* monoclinic hafnium oxide (space group P2$_{1}$/c, #14), molybdenum interstitial, net spin 1 μB at charge +5 and 2 μB at charge +4: HISS (remark: the spin is unsure; an unsure charge correction; the host also self-traps holes; such values missed their lab check) vertical emission energy if radiative (hole capture at charge +4) 0.57 eV, vertical photoionization energy (hole release from charge +5) 2.64 eV